| compound | symmetry | case | method | result |
|---|---|---|---|---|
| FeTi₂Ga₂ | P4/mbm, tetragonal | - | LDA | density of states within about 0.2 eV of the Fermi energy 0.612 states/eV per atom; spin polarization around the Fermi energy -0.66 %; largest local magnetic moment (spin contribution) 1.279 Bohr magnetons |
| PtPdSi₂ | P2₁/m, monoclinic | (010)-plane biaxial strain: +1.2% | optB88-vdW | volume per atom 15.7 Å³ per atom |
| Cu₆S₅Se | R3m, rhombohedral | - | PBEsol | ΔHf -0.20 eV/atom |
| HfSTe | R-3m | - | rev-vdW-DF2 | volume per atom 26.2 Å³ per atom |